Calculated properties

Task: estimate the r²SCAN+rVV10 result for the reaction SiH2Cl* → SiH2* + Cl* (decomposition of an adsorbed fragment; the group's Cl moves to a surface Si atom that is three or more bonds from its site, and its Si atom bonds to a surface Si atom that is bonded to its site) at two neighbouring rebonded atoms at a step's foot (Si-SiH2Cl and Si-Cl) on stepped Si(001)-(2×1) (rebonded SB steps, otherwise clean) (4.73 nm² cell) (remark: a bare dimer is flat rather than buckled in some state; the steps were kept buckled, though a level form with spins is lower in some methods).
Answer: ΔZPE of reaction 0.00 eV